First-principles data

Dissolved Si in PtAl2 [Fm-3m] (rich limits set by the pure elements or spontaneous vacancies, ignoring other compounds) was studied in optB86b-vdW on r2SCAN geometries (remark: the same calculation in r2SCAN missed its lab check), where its activation energy for Al-vacancy-mediated diffusion at equilibrium under Pt-rich conditions, referenced to the most stable site equals 2.23 eV and its activation energy for Al-vacancy-mediated diffusion at equilibrium under Al-rich conditions, referenced to the most stable site equals 4.73 eV. Within optB86b-vdW on r2SCAN geometries, dissolved Sn in RhAl [Pm-3m] (element-rich limits at μi = μi(pure element) or where a vacancy formation energy reaches zero, other compounds neglected) (remark: the same calculation in r2SCAN missed its lab check) is found to have an activation energy for Al-vacancy-mediated diffusion at equilibrium under Rh-rich conditions, referenced to the most stable site of 1.69 eV and an activation energy for Al-vacancy-mediated diffusion at equilibrium under Al-rich conditions, referenced to the most stable site of 3.42 eV. Dissolved Re in CuAl₂ [I4/mcm] (element-rich limits at μi = μi(pure element) or where a vacancy formation energy reaches zero, other compounds neglected) was studied in RPBE on r2SCAN geometries (remark: the same calculation in r2SCAN missed its lab check), where its activation energy for Al-vacancy-mediated diffusion at equilibrium under Cu-rich conditions, referenced to the most stable site equals 2.49 eV and its activation energy for Al-vacancy-mediated diffusion at equilibrium under Al-rich conditions, referenced to the most stable site equals 3.40 eV.